r2SCAN on HSE06 geometries gives the Hf-Mg pair (Hf$_{Al}$–Mg$_{Al}$) in 2H-aluminum nitride (charge +1, spin 1/2, about Cs symmetry, nucleus: Al with 4 N at 1.87 to 1.91 Å, 1.91 Å from the atom with the most spin, mean of 2 alike) a quadrupole coupling eQVzz/h of ²⁷Al of 5.21 MHz and a net spin on the atom (in its Voronoi cell) of -0.004 electrons. HSE06 predicts that the Y-O pair (Y$_{Al}$–O$_{i}$) in corundum (alumina) (charge -1, spin 1/2, about C1 symmetry, nucleus: Al with 7 O at 1.85 to 2.13 Å, 2.0 Å from the atom with the most spin) (remark: this charge is never the stable one) has a quadrupole coupling eQVzz/h of ²⁷Al of 2.98 MHz, a field-gradient asymmetry η of 0.45, a net spin on the atom (in its Voronoi cell) of -0.007 electrons, a net s spin on the atom (in its PAW sphere) of -0.003 electrons, a net p spin on the atom (in its PAW sphere) of -0.003 electrons and a net d spin on the atom (in its PAW sphere) of -0.001 electrons.